Computed values

PBEsol on HSE06 geometries predicts that the O$_{i}$ defect in magnesium oxide MgO in Fm$\bar{3}$m (charge +1, spin 1/2, about C2h symmetry) has a total spin population on the Mg atoms of 0.01 electrons and a total spin population on the O atoms of 0.99 electrons. LAK on r²SCAN geometries predicts that a Ga atom (bonded to 4 O; 3.04 Å from the defect) at interstitial H (charge +1; as a hydroxyl; nearest metals In at 2.3 Å, Zn at 2.4 Å, Zn at 2.4 Å, Ga at 2.7 Å and In at 2.8 Å) in melt-quenched amorphous InGaZnO$_4$ (quench rate 3 K/ps) (remark: such values missed their lab check; a learned potential made the glass; includes a lasting rearrangement of the glass) has a ⁷¹Ga NMR quadrupolar coupling parameter C_Q of -25.9 MHz. harmonic transition-state theory on rev-vdW-DF2 gives the dissociation of adsorbed SiH$_2$I$_2$ into adsorbed SiH$_2$I and I on Mo(321) (remark: this method missed its lab check on barriers; it probably has a faster way to split; no saddle, as the path falls straight to the products; a reactant or product has no intact minimum; further bonds break past the saddle) a log₁₀(k_−1/s⁻¹), reverse step, per site with θ = 1 for each reacting adsorbate, T = 300 °C of 12.6. scalar-relativistic Hartree-Fock gives an isolated pair of neutral Kr and Au atoms (lowest electronic state found, relative to the separate atoms) (remark: not checked against measurements) an interatomic potential at 2.4 Å of 1.235 eV, an interatomic potential at 2.6 Å of 0.742 eV, an interatomic potential at 2.8 Å of 0.460 eV and an interatomic potential at 3 Å of 0.289 eV. PBE0-D3(BJ) predicts that the gas-phase reaction InMe2(NH2) → InMe2 + NH2 (remark: not checked against measurements) has a bond dissociation enthalpy, ΔH_298 of 309.0 kJ/mol and a molar reaction entropy Δ_rS_m at 298 K and 1 bar of 154 J/(mol K). r2SCAN predicts that interstitial Pt diffusion in hafnium zirconium oxide HfZrO$_4$ in Pc (an ordered alloy, path: the lowest for long-range travel along one line, charge 0) (remark: not checked against measurements) has a diffusion energy barrier of 0.87 eV. BEEF-vdW on rescaled rev-vdW-DF2 geometries gives O migration toward the Al/Sc-terminated (111) face of Al$_3$Sc from just beneath it (the most weakly bound atom of an adsorbed layer of 4.6 O atoms/nm² (4 per cell), with the others left on the surface, from its most stable site up to 2.15 Å deep to that on the surface) (remark: not checked against measurements) an overall activation energy (no ZPE) of 0.08 eV. ωB97M-V/C-PCM//B3LYP-D4 gives the aqueous-phase reaction Si(OH)$_3$-SiH$_3$ + HF in the presence of HCl (Si–Si cleavage, Si cluster model) (3 further explicit waters, etchant at 1 mol/L, its parts already together, associative path) (remark: this method missed its lab check) a Gibbs energy change ΔG for forming the prereaction complex from the separated reactants at 25 °C of 15.2 kJ/mol, a Gibbs free energy difference ΔG at 25 °C of transition state 1 (Si-F formation accompanied by H transfer) with respect to the sum of the isolated reactants of 64.7 kJ/mol, a G(adduct intermediate) − G(separated reactants) at 25 °C of 48.3 kJ/mol, a relative Gibbs energy of TS2 at 25 °C (Si-Si bond cleavage and 2 H transfers, separated reactants = 0) of 107.0 kJ/mol and a ΔG of the product complex vs. separated reactants (25 °C) of -123.5 kJ/mol. r²SCAN+rVV10 predicts that the reaction BuSH → SBu* + H* (by S-H scission, opening one of the surface's Si-O bonds; BuSH = butanethiol) on chlorine-functionalized SiO$_2$(101) in the α-cristobalite phase with 4.9 Cl per nm² (1.63 nm² cell) (remark: not checked against measurements) has a reaction energy with the products still adsorbed, referenced to the separated reactants of 0.96 eV. RPBE//rev-vdW-DF2 predicts that the reaction AlH2I* → AlHI* + H* on Al-terminated θ-CuAl2(001) has an activation barrier relative to the adsorbed reactant of 0.20 eV and an E$_{TS}$ − E(gas-phase reactant) of -1.13 eV. r²SCAN+rVV10//rev-vdW-DF2 gives cyclo[CCHCHCHCH]* → CHCHCHCHC* on Ru(10$\bar{1}$5) (remark: the same calculation in rev-vdW-DF2 missed its lab check) an activation barrier relative to the adsorbed reactant of 0.77 eV. r2SCAN predicts that In on Hf's site next to a vacancy of O in monoclinic HfO2 in P21/c (charge -1, on the O site with 3 Hf at 2.04 to 2.14 Å, atom: Hf with 6 O at 2.00 to 2.23 Å, 2.2 Å from the defect) has a Hf Bader charge q (ground state) of 2.53 e and a Bader charge difference Δq of Hf (defective minus pristine crystal) of -0.12 e. r²SCAN+rVV10 gives originally bare AlN(10$\bar{1}$0) in which 3.2 N per nm² were replaced by 3 Cl apiece (0.93 nm² cell) an initial-state mean Bader charge of the surface aluminum atoms that go on to bond 2 added Cl of 2.45 e, a q_Al from Bader analysis, averaged over surface Al with 2 bonded added Cl, after modification of 2.49 e, an initial mean bond distance to back-bonded N neighbours, intact bonds, for surface Al that takes up 2 added Cl of 1.843 angstrom and an avg. Al-N back bond length, modified surface, intact bonds, surface Al with 2 added Cl of 1.943 angstrom. r²SCAN+rVV10 gives TiCl$_4$ adsorbed on the clean anatase TiO$_2$(101) surface (coverage 0.86 per nm², intact) an adsorbate net charge from Bader analysis of -0.06 e and a VL shift upon adsorption of 0.79 eV. r²SCAN+rVV10 gives O-deficient, Ba-doped monoclinic ZrO$_2$ (P21/c), 9.38% of cation sites holding Ba and 4.69% of O sites empty for charge neutrality (stress-free, one quasi-random Zr29Ba3O61 cell) an average effective coordination number of Ba of 6.5, a mean bond distance of Ba to its bonded neighbours of 2.587 angstrom, an average effective coordination number of Zr of 6.3, a mean bond distance of Zr to its bonded neighbours of 2.133 angstrom, an average effective coordination number of O of 3.1 and a mean bond distance of O to its bonded neighbours of 2.136 angstrom. optB88-vdW//rev-vdW-DF2 predicts that AlH$_2$ adsorbed on the Cu(111) surface (remark: the same calculation in rev-vdW-DF2 missed its lab check; some starts fell apart, so it may be short-lived) has a ΔE$_{form}$ with Al(s) and H$_2$(g) as reference states of -0.33 eV. transition-state theory on ωB97M-V//PBE0-D3(BJ) gives the gas-phase reaction In(dmap) + H2O → In(OH) + Hdmap (dmap: 1-dimethylamino-2-propoxo) (remark: not checked against measurements; the saddle lies below the separated products; the reactants first form a complex; the barrier from the reactants' complex may be much higher) a log10 k$_{eff}$ (s⁻¹) per molecule at 100 Pa co-reactant pressure and 200 °C of 4.2, a log10 k$_{eff}$ (s⁻¹) per molecule at 100 Pa co-reactant pressure and 300 °C of 4.8 and a log10 k$_{eff}$ (s⁻¹) per molecule at 100 Pa co-reactant pressure and 400 °C of 4.8. Experimentally, ZnSe (F-43m) has a defect level below the conduction band of 1.98 eV (single crystal, for Cu, acceptor, Cu on Zn site, singly negative to neutral). Experimentally, ZnSe (zinc blende, F-43m) has a defect level above the valence band of 0.75 eV (for Cu, acceptor). DD-RSH-CAM predicts that the Cu$_{Zn}$ defect in sphalerite ZnSe (remark: less sure for a partly filled d or f shell; this method missed its lab check) has an acceptor ionization energy (0/-) of 1.63 eV and a trap depth E$_c$ − E$_t$ (0/-) of 1.45 eV. r2SCAN gives interstitial H near the interface of HfO2/SiO2 on Si0.75Ge0.25(001) strained to Si (0.6 Å into the amorphous SiO2 from interface 4, the lower (001) face of Si0.75Ge0.25 against SiO2, bonded to 2 Si at charge +1, bonded to 1 Si at charge -1) (remark: one site in one model; a metastable level in HSE06; its depth differs with its charge; the same calculation in HSE06 missed its lab check) a Fermi level position above the Si$_{0.75}$Ge$_{0.25}$ VBM where the stable charge state changes between +1 and -1 of 0.18 eV. ωB97M-V//r²SCAN+rVV10 predicts that Pt(MeCp)Me3 adsorbed on Si(100)-(2×1), with one F on each dimer atom (coverage 0.85 per nm², intact) (remark: not checked against measurements) has an E$_{slab}$+ads − E$_{slab}$ − E$_{ads}$,free of -0.56 eV. PBEsol gives wurtzite-type GaN with calcium substituted on 25% and hafnium on 25% of the cation sites (stress-free, one quasi-random Ga24Ca12Hf12N48 cell, single domain) (remark: not checked against measurements) an elastic stiffness coefficient c11 (Voigt notation) of 207 GPa, an elastic stiffness coefficient c12 (Voigt notation) of 120 GPa, an elastic stiffness coefficient c13 (Voigt notation) of 107 GPa, an elastic stiffness coefficient c33 (Voigt notation) of 153 GPa and an elastic stiffness coefficient c44 (Voigt notation) of 60 GPa. RPBE//r²SCAN+rVV10 predicts that the etch reaction ZnO(s) + 2 Htfac(g) → Zn(tfac)2(g) + H2O(g) (tfac = trifluoroacetylacetonate) of bulk ZnO crystal in P63mc (remark: only r2SCAN+rVV10 has a lab check's verdict) has a ΔE$_{overall}$ per atom removed of -0.20 eV. rev-vdW-DF2 predicts that an overlayer of zirconium adatoms on the ZrSi$_2$(021) slab terminated by Si (bulk axes c < a < b) (0.92 nm² cell) (remark: not checked against measurements; the surface itself rearranges; may be far too high, as forms that rebuild the surface were set aside) has an E$_{form}$ per adsorbate (mean, 14.2 nm⁻², μ_Zr = bulk Zr) of 0.07 eV. ωB97M(2)//PBE0-D3(BJ) gives the gas-phase reaction In(NEtMe)3 + HF → InF(NEtMe)2 + HNEtMe (remark: not checked against measurements) an enthalpy of reaction at 298 K of -69.5 kJ/mol.